First-principles data

Q: What does vdW-DF2 give for rhombohedral Ge₃Sb₂S₆ (R3m)?
A: The electronic DOS in a window of about ±0.4 eV centered on the Fermi energy is 0.185 states/eV per atom.

Task: estimate the TM result for GaAl3N4 (R-3m) (-2% biaxial strain in the (0001) plane).
Answer: mean atomic volume 8.2 Å³/atom

Q: What does DFT-HSE06 give for rhombohedral Y₂ZnFe₃ intermetallic (R-3m)?
A: The net magnetization is 1.25 μ_B/atom.

Q: What does r2SCAN+D3(BJ)-ATM give for rhombohedral ordered Cd₀.₂₅Zn₀.₇₅Te (R3m)?
A: The ε_∞ (isotropic average) is 7.826 and the zero-frequency electronic refractive index (directional average) is 2.797.